First-principles data

Br⁻ formation via the gas-phase ion-pair process CaBr + e → Br⁻ + Ca⁺ + e by B2GP-PLYP-D3(BJ)//ωB97X-D3(BJ) (remark: not checked against measurements) => thermochemical threshold energy at 0 K 6.34 eV
regular Si-N bond near the interface of nitrided SiO2 on 4H-SiC(11-20), 0.8 Å into the 4H-SiC from interface 1, total charge 0, reaction: among the atoms of Si-N + H2O, a step that breaks Si-O and O-H and forms Si-O, Si-O and N-H by HSE06 + transition-state theory with a kT/h prefactor (remark: one path at one site in one model; a more direct path may be much lower; not checked against measurements) => log10 of the zero-point-corrected forward rate per second (at 125 °C) -8.9, log10 of the zero-point-corrected forward rate per second (at 400 °C) 0.2, log10 of the zero-point-corrected reverse rate per second (at 125 °C) -2.3, log10 of the zero-point-corrected reverse rate per second (at 400 °C) 4.1
NbSi₂ (niobium disilicide) (#180), suspended 0.48 nm diameter [2-1-10]-oriented nanowire, 6-atom Nb₂Si₄ repeat unit by PBEsol on rescaled r2SCAN geometries (remark: this method missed its lab check on elements' work functions; partly reconstructed from the ideal cut; counted from a Fermi level inside its gap) => work function 4.34 eV
bare W(110) surface, reaction MoF6 → MoF5* + F* at a full inhibitor layer of acetic acid (bound by AcOH → C2H3O2* + ½ H2; 7.4 per nm²), 10 Pa gas pressure, 1.48 nm² cell by transition-state theory on rev-vdW-DF2//r2SCAN+rVV10 (remark: not checked against measurements; a higher saddle may lie on the way; each molecule is taken to wait as the bound ion; the adsorbed precursor is ionized, so this holds only at about one per cell; the inhibitors move aside, over an unknown barrier; with estimated vibrations) => log10 of the rate constant of the reaction from the adsorbed state in s⁻¹ (400 °C) -18.0
the reaction HCHO* → HCO* + H* on Si-terminated NiSi2(111) by rev-vdW-DF2 (remark: this method missed its lab check) => activation barrier from the adsorbed reactant 1.36 eV, energy of the transition state relative to the gas-phase reactant -0.11 eV
surface reaction CH₃(ads) + O(ads) → CH₂(ads) + OH(ads) on Ru(10-11) by r2SCAN+rVV10//rev-vdW-DF2 (remark: not checked against measurements) => reaction energy (each species adsorbed separately) 0.27 eV
CH₃CHCH(ads) → CH₃CCH(ads) + H(ads) on Al-terminated Al₃Ta(110) by optB88-vdW//rev-vdW-DF2 (remark: the same calculation in rev-vdW-DF2 missed its lab check) => activation barrier from the adsorbed reactant 1.15 eV
adsorbed SiCl₂I₂ on the Si-terminated (011) facet of IrSi (axes chosen so that b < a < c) by r2SCAN+rVV10//rev-vdW-DF2 (remark: the same calculation in rev-vdW-DF2 missed its lab check) => adsorption energy (negative if bound) -0.88 eV, formation energy (against HCl(g), SiH4(g), HI(g) and H2(g)) -3.87 eV
SiH(NMe2)3 adsorbed on Si(110), with one H on each top Si atom, coverage 0.80 per nm², intact by r2SCAN+rVV10 => deformation energy of the surface 0.01 eV, deformation energy of the adsorbate 0.01 eV, interaction energy of the deformed adsorbate and surface -0.53 eV, nonlocal dispersion term of the adsorption energy -0.40 eV
gaseous RuOI, name: iodooxoruthenium by r2SCAN-D4//ωB97X-D3(BJ) (remark: not checked against measurements; a ground state's spin is unsure; probably a little low, as the bonds to iodine come out too short) => vertical electron affinity 1.99 eV
amorphous InGaZnO₄ generated with a cooling rate of 3 K/ps, O atom (bonded to 1 In, 1 Ga and 2 Zn; 2.98 Å from the defect) at an O vacancy (charge 0; the missing O was bonded to 1 In and 2 Ga; nearest metals Ga at 1.5 Å, Ga at 1.7 Å, In at 2.4 Å, In at 3.2 Å and Ga at 3.6 Å) by LAK on r2SCAN geometries (remark: such values missed their lab check; a learned potential made the glass) => quadrupole coupling C_Q of ¹⁷O 3.05 MHz
the reaction AlH(N(CH3)3)* → AlH* + N(CH3)3* on Pt(111) by harmonic transition-state theory on optB88-vdW//rev-vdW-DF2 (remark: the same calculation in rev-vdW-DF2 missed its lab check on barriers) => log10 of the backward rate constant in s⁻¹ (300 °C, per site at unit coverages) 6.7
Me-amd adsorbed on Al/Ni-terminated NiAl(110) precovered with 4.9 CN per nm², 1.64 nm² cell, Me-amd: N,N'-dimethylacetamidinate by optB88-vdW//rev-vdW-DF2 (remark: the same calculation in rev-vdW-DF2 missed its lab check on clean surfaces; the clean surface's cell may differ in width) => change in adsorption energy from the clean surface (positive if weaker) -0.44 eV
a-Ta₂O₅ (4.7 OH/nm²), reaction O-H* + Ru(EtCp)2 → O-Ru(EtCp)* + EtCpH (Ru(EtCp)2 = bis(ethylcyclopentadienyl)ruthenium) at a full inhibitor layer of aniline (bound by aniline + OH* → C6H6N* + H2O; 3.9 per nm²), less one molecule per cell,, 10 Pa gas pressure, 1.27 nm² cell by transition-state theory on r2SCAN+rVV10 (remark: not checked against measurements; one patch of a glass that a learned potential made; the slab has a lower form; with estimated vibrations) => Arrhenius activation energy of desorption of the gaseous product (250 °C) 1.73 eV, log10 of the prefactor of desorption of the gaseous product in s⁻¹ (250 °C) 19.6, log10 of the rate constant of desorption of the gaseous product in s⁻¹ (250 °C) 2.9
atomic H adsorbed on Al-terminated θ-CuAl2(001) precovered with 21.9 Cu per nm², 1.46 nm² surface supercell by RPBE//rev-vdW-DF2 (remark: the same calculation in rev-vdW-DF2 missed its lab check on clean surfaces; the surface itself rearranges; the layer rearranges into a lower form than its reference; an adsorbed state may be short-lived; the layer is metastable) => formation energy (against H2(g)) 0.83 eV, change in adsorption energy from the clean surface (positive if weaker) 0.86 eV
wurtzite GaN (P63mc), Sb on N's site, in its lowest form at each charge by DFT-HSE06 (remark: not checked against measurements) => change in formation energy at a hydrostatic volume change of -1.5% (charge 0) 457 meV, change in formation energy at a hydrostatic volume change of +1.5% (charge 0) -445 meV, change in formation energy at -2% biaxial strain in the (001) plane (charge 0) 906 meV, change in formation energy at +2% biaxial strain in the (001) plane (charge 0) -877 meV, change in formation energy at -1% strain under uniaxial stress along [100] in the most favourable orientation (charge 0) 150 meV, change in formation energy at +1% strain under uniaxial stress along [100] in the most favourable orientation (charge 0) -153 meV